Simulation summary

IrSi (iridium silicide) (No. 62), vacancy-mediated platinum diffusion, Si-substitutional, in a pair with V_Si, axes chosen so that c > a > b by optB86b-vdW on r2SCAN geometries (remark: not checked against measurements) → vacancy–solute binding energy, positive for attraction 0.45 eV
NbSi2 (niobium silicide) (No. 180), vacancy-mediated tantalum diffusion, on the Nb sublattice, in a pair with one Nb vacancy by RPBE on r2SCAN geometries (remark: not checked against measurements) → vacancy–solute binding energy, positive for attraction 0.00 eV
Nb2N (niobium nitride) (No. 162), vacancy-mediated yttrium diffusion, on the Nb sublattice, in a pair with one Nb vacancy by optB86b-vdW on r2SCAN geometries (remark: not checked against measurements) → vacancy–solute binding energy, positive for attraction 0.14 eV
ZrB2 (zirconium boride) (No. 191), vacancy-mediated gallium diffusion, on the Zr sublattice, in a pair with one Zr vacancy by PBEsol on r2SCAN geometries (remark: not checked against measurements; may not be converged with the cell's size) → vacancy–solute binding energy, positive for attraction 0.27 eV
ScAl (Pm-3m), Ga migration by the vacancy mechanism, starting from Ga on Sc's site and a vacancy of Sc, whose lowest pair has Ga moved to Al's site by PBEsol on r2SCAN geometries (remark: not checked against measurements; the host rearranges differently round the pair and the lone vacancy) → vacancy–solute binding energy, positive for attraction 0.41 eV
intermetallic NbAl3 (No. 139), vacancy-mediated cobalt diffusion, on the Al sublattice, in a pair with one Al vacancy by PBEsol on r2SCAN geometries (remark: not checked against measurements) → vacancy–solute binding energy, positive for attraction -0.11 eV
Ru2Al3 (I4/mmm), Sn migration by the vacancy mechanism, on Al's site, paired with a vacancy of Al by r²SCAN (remark: not checked against measurements) → vacancy–solute binding energy, positive for attraction 0.48 eV
HfB2 (hafnium boride) (No. 191), vacancy-mediated lanthanum diffusion, on the Hf sublattice, in a pair with one Hf vacancy by optB86b-vdW on r2SCAN geometries (remark: not checked against measurements; may not be converged with the cell's size) → vacancy–solute binding energy, positive for attraction -0.06 eV